DFT results

Calculations on interstitial H (charge -1; 8.5 Å into the Si from the interface; nearest its centre are H at 0.0 Å, Si at 1.7 Å and Si at 2.4 Å) in a stack of Si(111) with an overlayer of SiO$_2$ with PBEsol on HSE06 geometries (remark: atoms' shifts narrowly missed their lab check; one small model of the interface) yield an initial-state contribution to the defect-induced Si 2p binding-energy shift of an atom 1.7 Å from the defect's center of -0.47 eV, an initial-state contribution to the defect-induced Si 2p binding-energy shift of an atom 2.4 Å from the defect's center of -0.36 eV, a defect-induced ΔE$_B$(Si 2p) (initial state, averaged over 2 atoms 2.5 Å from the defect center) of -0.35 eV, a defect-induced ΔE$_B$(Si 2p) (initial state, averaged over 2 atoms 2.6 Å from the defect center) of -0.46 eV, an initial-state contribution to the defect-induced Si 2p binding-energy shift of an atom 2.7 Å from the defect's center of -0.47 eV and a defect-induced ΔE$_B$(Si 2p) (initial state, averaged over 3 atoms 2.9 Å from the defect center) of -0.30 eV.

With PBEsol on HSE06 geometries, we obtain for a Si dangling bond (backed by three N) (charge -1; 5.2 Å into the amorphous Si3N4 from the interface at the N face (000-1) of GaN; nearest its centre are Si at 0.0 Å, N at 1.8 Å and N at 1.8 Å) in a stack of polar-oriented GaN with Si$_3$N$_4$ overlayers (remark: atoms' shifts narrowly missed their lab check; one small model of the interface) an initial-state contribution to the defect-induced Si 2p binding-energy shift of an atom 0.0 Å from the defect's center of -1.24 eV, a defect-induced ΔE$_B$(N 1s) (initial state, averaged over 2 atoms 1.8 Å from the defect center) of -0.70 eV, an initial-state contribution to the defect-induced N 1s binding-energy shift of an atom 1.9 Å from the defect's center of -1.04 eV, an initial-state contribution to the defect-induced Si 2p binding-energy shift of an atom 2.5 Å from the defect's center of -0.61 eV, an initial-state contribution to the defect-induced Si 2p binding-energy shift of an atom 2.7 Å from the defect's center of -0.50 eV and an initial-state contribution to the defect-induced Si 2p binding-energy shift of an atom 2.9 Å from the defect's center of -0.56 eV.

With PBEsol on HSE06 geometries, we obtain for an O vacancy with added F (charge +1; 0.3 Å into the amorphous Si4O5N2 from the interface; nearest its centre are F at 0.1 Å, Si at 1.7 Å and Si at 2.0 Å) in a stack of Si(001) with an overlayer of Si$_4$O$_5$N$_2$ (remark: atoms' shifts narrowly missed their lab check; one small model of the interface) an initial-state contribution to the defect-induced Si 2p binding-energy shift of an atom 1.7 Å from the defect's center of 1.18 eV, an initial-state contribution to the defect-induced Si 2p binding-energy shift of an atom 2.0 Å from the defect's center of 0.95 eV, a defect-induced ΔE$_B$(O 1s) (initial state, averaged over 2 atoms 2.5 Å from the defect center) of 0.80 eV, an initial-state contribution to the defect-induced N 1s binding-energy shift of an atom 2.8 Å from the defect's center of 0.65 eV, an initial-state contribution to the defect-induced Si 2p binding-energy shift of an atom 3.1 Å from the defect's center of 0.54 eV and an initial-state contribution to the defect-induced N 1s binding-energy shift of an atom 3.2 Å from the defect's center of 0.38 eV.

With PBEsol on HSE06 geometries, we obtain for Si on C's site (charge +4; 2.4 Å into the 4H-SiC from the interface; nearest its centre are Si at 0.0 Å, C at 1.9 Å and C at 1.9 Å) in a stack of SiO2 on 4H-SiC(11-20) (remark: atoms' shifts narrowly missed their lab check; one small model of the interface; includes a wider rearrangement of the stack; atoms move off their sites) an initial-state Si 2p core-electron binding energy shift (ΔCEBE) induced by the defect on one atom lying 3.2 Å from its centre, the lower in value of 2 classes at that radius of 1.59 eV, an initial-state Si 2p BE shift due to the defect for the atom with the higher of 2 distinct values 3.2 Å from its center of 1.93 eV and an initial-state contribution to the defect-induced O 1s binding-energy shift of an atom 3.4 Å from the defect's center of 3.47 eV.